Computed values

Within r²SCAN, an O atom (bonded to 2 In and 2 Zn; 2.84 Å from the defect) at interstitial H (charge -1; as H on metal; nearest metals Zn at 1.7 Å, In at 1.9 Å, Zn at 2.6 Å, In at 3.2 Å and In at 3.3 Å) in amorphous 5:1:3 indium-gallium-zinc oxide (remark: not checked against measurements; a learned potential made the glass; usually not the lowest form at this charge; includes a lasting rearrangement of the glass; without the cell's charged background, about 0.2 eV higher per unit of positive charge; with the core hole its sign may differ) is found to have an initial-state O 1s binding-energy shift (relative to its element's mean in the defect-free film) of -0.42 eV and an initial-state O 1s binding-energy shift (relative to the same atom without the defect) of -0.16 eV.